Computed values

compound  functional  energy from the start [eV]
Si: silicon with 1 Al, 1 Si and 1 H added, in charge state +2, structure 264d0d  Ours   (PBEsol)  -0.93